DFT results

Q: What does transition-state theory on rev-vdW-DF2//r²SCAN+rVV10 give for the reaction N-H* + MoCl5 → N-MoCl4* + HCl at a full inhibitor layer of butylamine (bound by BuNH2 → C4H11N*; 1.7 per nm²), less one molecule per cell, on a-Si3N4 with an areal density of 4.3 per nm² for NH2 and 4.3 per nm² for NH (surface cell area 1.16 nm², p = 10 Pa) (remark: not checked against measurements; an unconfirmed saddle; its edge-sharing tetrahedra may be unusually reactive; one patch of a glass that a learned potential made; the slab has a lower form; with estimated vibrations)?
A: The Arrhenius activation energy of the surface reaction starting from the adsorbed state at 400 °C is 0.40 eV, the log10 k_fwd (k_fwd in s⁻¹, adsorbed reactant) at 400 °C is 10.2, the common logarithm of the rate coefficient for the reverse process (per second) at 400 °C is 10.3 and the log10 of the fraction of impinging molecules that react at 400 °C is 0.0.

Task: estimate the transition-state theory on r²SCAN+rVV10 result for the reaction BuSH → SBu* + H* (by S-H scission, opening one of the surface's Si-O bonds; BuSH = butanethiol) on amorphous SiO2 with 4.1 Si-CH3 groups/nm² (surface cell area 1.45 nm², p = 10 Pa) (remark: this method missed its lab check on sticking probabilities; may include the release of crowding strain; one patch of a glass that a learned potential made; the slab may have a lower form).
Answer: Arrhenius activation energy of the surface reaction starting from the adsorbed state at 250 °C 1.16 eV, log10 of the first-order pre-exponential factor for reaction of the adsorbed species in s⁻¹ at 250 °C 11.6, log10 k_fwd (k_fwd in s⁻¹, adsorbed reactant) at 250 °C 0.5, common logarithm of the rate coefficient for the reverse process (per second) at 250 °C 5.8 and log10 of the gross forward rate per site in s⁻¹ at 250 °C, not corrected for the reverse reaction -7.5